{"formula": "CaMgBiI", "sg": "R-3m", "xc": "HSE06+D3", "lowest optical phonon at the zone centre (negative if imaginary) [cm⁻¹]": 31.10}
{"formula": "BiCa3Cd6Sb2", "sg": "C2/m", "xc": "PBEsol", "lowest optical phonon at the zone centre (negative if imaginary) [cm⁻¹]": 26.86}
{"formula": "Rb2LiScF6", "sg": "Fm-3m", "xc": "N12", "lowest optical phonon at the zone centre (negative if imaginary) [cm⁻¹]": 96.80, "mean electronic relative permittivity": 2.228, "long-wavelength refractive index (mean over directions)": 1.493, "birefringence (extraordinary less ordinary index)": 0.000}
{"formula": "antiperovskite AsMg3N", "sg": "Pm-3m", "case": "under 5 GPa pressure", "xc": "PBEsol", "lowest optical phonon at the zone centre (negative if imaginary) [cm⁻¹]": 161.5}
{"formula": "O3W", "sg": "P-421m", "case": "biaxial ε_∥ = -0.75%, (001) plane", "xc": "B3LYP", "lowest optical phonon at the zone centre (negative if imaginary) [cm⁻¹]": -26.91}
{"formula": "RbSbO2", "sg": "C2/c", "xc": "PET-OMAD-S (machine-learned potential)", "lowest optical phonon at the zone centre (negative if imaginary) [cm⁻¹]": 55.41}
{"formula": "CdLa3O", "sg": "Pm-3m", "case": "uniaxial [110] strain of +1%", "xc": "PBEsol", "lowest optical phonon at the zone centre (negative if imaginary) [cm⁻¹]": 68.21}
{"formula": "Sc3AgGa2", "sg": "P4/mmm", "xc": "PET-OMat-S (machine-learned potential)", "remark": "doubtful: it relaxed to a cell whose proportions differ from the given one's by over 8%", "lowest optical phonon at the zone centre (negative if imaginary) [cm⁻¹]": 83.75}
{"formula": "Al5As2Bi3", "sg": "R3m", "case": "cell parameters taken from Al5As2Sb3", "xc": "r2SCAN", "lowest optical phonon at the zone centre (negative if imaginary) [cm⁻¹]": 27.60}
{"formula": "NiAs-type AuSn", "case": "uniaxial [11-20] strain of -0.5%", "xc": "HSE06", "lowest optical phonon at the zone centre (negative if imaginary) [cm⁻¹]": 50.51}
{"formula": "Mg3CdSSeTe2", "sg": "Cm", "xc": "r2SCAN", "lowest optical phonon at the zone centre (negative if imaginary) [cm⁻¹]": 57.52, "mean electronic relative permittivity": 5.035, "long-wavelength refractive index (mean over directions)": 2.244}
{"formula": "InPt2Zn", "sg": "Pmm2", "xc": "MACE-MPA-0 (machine-learned potential)", "lowest optical phonon at the zone centre (negative if imaginary) [cm⁻¹]": 33.98}
{"formula": "VIr3", "sg": "Pm-3m", "case": "+3% uniaxial strain along [001]", "xc": "r2SCAN", "lowest optical phonon at the zone centre (negative if imaginary) [cm⁻¹]": 91.42}
{"formula": "Sc2SeP", "sg": "R-3m", "xc": "HISS", "lowest optical phonon at the zone centre (negative if imaginary) [cm⁻¹]": 170.9}
{"formula": "In3AuBi4", "sg": "I-42m", "xc": "r2SCAN", "lowest optical phonon at the zone centre (negative if imaginary) [cm⁻¹]": 23.86}
{"formula": "Ge2HgNiY", "sg": "I-4m2", "case": "cell parameters taken from YNiHgSi2", "xc": "r2SCAN", "lowest optical phonon at the zone centre (negative if imaginary) [cm⁻¹]": 18.22}
{"formula": "GeNiZr2", "sg": "P21/m", "xc": "MACE-MPA-0 (machine-learned potential)", "lowest optical phonon at the zone centre (negative if imaginary) [cm⁻¹]": 83.85}
{"formula": "Br3ClH3I2Li3", "sg": "Cm", "case": "biaxial ε_∥ = +1%, (001) plane", "xc": "PBEsol", "lowest optical phonon at the zone centre (negative if imaginary) [cm⁻¹]": 26.80, "mean electronic relative permittivity": 3.204, "long-wavelength refractive index (mean over directions)": 1.790}
{"formula": "CSi3", "sg": "P-3m1", "case": "uniaxially strained by +3% along [11-20], zero transverse strain", "xc": "r2SCAN", "lowest optical phonon at the zone centre (negative if imaginary) [cm⁻¹]": 95.76}
{"formula": "FeNi3Al4", "sg": "P4/mmm", "case": "+1.2% biaxial strain in the (100) plane", "xc": "PET-OMAD-S (machine-learned potential)", "lowest optical phonon at the zone centre (negative if imaginary) [cm⁻¹]": 118.2}
{"formula": "GaIn5S8", "sg": "I-4", "case": "uniaxial [110] strain of +1%", "xc": "r2SCAN", "lowest optical phonon at the zone centre (negative if imaginary) [cm⁻¹]": 26.98}
{"formula": "BeCd3S3Te", "sg": "R3m", "xc": "PBEsol+D3", "lowest optical phonon at the zone centre (negative if imaginary) [cm⁻¹]": 42.92}
{"formula": "IrMoPt", "sg": "I4mm", "xc": "PBEsol", "lowest optical phonon at the zone centre (negative if imaginary) [cm⁻¹]": 103.5, "resistivity from phonons at 300 K (in the basal plane) [μΩ cm]": 9.359, "resistivity from phonons at 300 K (along c) [μΩ cm]": 40.07, "electron-phonon coupling constant λ": 0.469, "electrons' mean free path at 300 K [nm]": 6.628}
{"formula": "GaInTi2", "sg": "P4/mmm", "xc": "HSE06", "lowest optical phonon at the zone centre (negative if imaginary) [cm⁻¹]": 104.2}